DFT results

[DFT (r2SCAN)] O vacancy next to 2 substitutional N on 2 neighboring O sites, near the interface of amorphous La₂O₃ on amorphous SiO₂, 1.8 Å from interface 1 on the amorphous La₂O₃ side (remark: one site in one model; a metastable level in HSE06; involves a charge at which two N have bonded as N2 or its anion; the defect moves or rebonds away from this site; includes a wider rearrangement of the stack; the same calculation in HSE06 missed its lab check): transition level above valence band of amorphous La2O3 (+1/0) = 1.81 eV
[DFT (r2SCAN)] an O vacancy near the interface of amorphous La2O3 on amorphous HfO2, 4.3 Å into the amorphous HfO2 from interface 1, at a site bonded to 3 Hf (remark: one site in one model; the same calculation in HSE06 missed its lab check): transition level above valence band of amorphous La2O3 (+1/0) = 2.52 eV